{"compound": "trigonal indium gallium aluminum phosphide (InGaAlP₃)", "space_group": "P3m1, No. 156", "system": "(112̄0) face, 6.0 Å film", "method": "PBE0@PBE", "computed bandgap energy [eV]": 1.97}
{"compound": "beta-gallium(III) nitride", "lab value": "band gap = 3.3 eV (zincblende, 0 K, direct)", "method": "PBEsol", "computed bandgap energy [eV]": 1.72}
{"compound": "hexagonal zirconium molybdenum nitride (ZrMoN₂)", "space_group": "P6̄m2, No. 187", "system": "(112̄0) face, 4.4 Å film", "method": "PBE", "computed bandgap energy [eV]": 0.00}
{"compound": "cubic strontium titanium tin oxide (Sr₂TiSnO₆)", "space_group": "Fm3̄m, No. 225", "method": "HSEsol", "computed bandgap energy [eV]": 4.68}